First-principles data

Within r2SCAN+rVV10, rhombohedral MoGa₆Al₇Sb₆As₇P (R3, No. 146) is found to have an energy of formation of -0.2 eV/atom. Within DFT-r2SCAN, orthorhombic Y₂BeS₄ (Pnma, No. 62) is found to have an energy of formation of -2.0 eV/atom. Within DFT-r2SCAN, orthorhombic CdB₄O₇ (Pmn2₁, No. 31) is found to have an energy of formation of -2.4 eV/atom. Within DFT-r2SCAN, rhombohedral KAl₇Si₂F₃₀ (R3̄, No. 148) is found to have an energy of formation of -3.7 eV/atom. rhombohedral Ti₁₂Co₁₄Al₃₃ (R3̄m, No. 166) was studied in DFT-r2SCAN, where its energy of formation equals -0.5 eV/atom. MgGe4Te2 (R-3m) was studied in r2SCAN+rVV10, where its energy of formation equals -0.2 eV/atom. Hf3Ta2N6 (P-3m1) was studied in DFT-r2SCAN, where its energy of formation equals -1.5 eV/atom. Within DFT-PBEsol, rhombohedral Cu₅S₃ (R3̄m, No. 166) is found to have an energy of formation of -0.1 eV/atom. Ba2IrCu (R3m) was studied in optB86b-vdW, where its energy of formation equals -0.2 eV/atom. monoclinic ScHfTaNbC₄ (P2/m, No. 10) was studied in DFT-r2SCAN, where its energy of formation equals -0.9 eV/atom. orthorhombic KNd₂CuS₄ (Cmcm, No. 63) was studied in DFT-r2SCAN, where its energy of formation equals -1.9 eV/atom. Within r2SCAN+rVV10, orthorhombic Li₁₀PbHg₅Sn₄Te₂₀ (I222, No. 23) is found to have an energy of formation of -0.5 eV/atom.